Calculated properties

compound, space group, case, method, result
LaGaBi2, P6/mmm, "Sb substituting for Bi (next to 4 Bi and 4 La), 1 in 24", r2SCAN, energy of substitution -0.2 eV
RuCo₂Ni, #187, -, SevenNet-l3i5 (machine-learned potential), bulk modulus B0 195 GPa
ZnMoO4, P2/c, "(110) surface, 3.6 Å film", TASK, IP 7.9 eV
LiBa₃Ta₂O₉, #164, "Ru_Ta center, 1 in 6", r2SCAN+SOC, DOS within ~0.4 eV of EF 0.371 states/eV per atom